Within r2SCAN, a substitutional arsenic impurity at the indium site in NaCl-type indium monotelluride (1/27 substitution) is found to have an average DOS within approximately ±0.4 eV of the Fermi level of 0.455 states/eV per atom.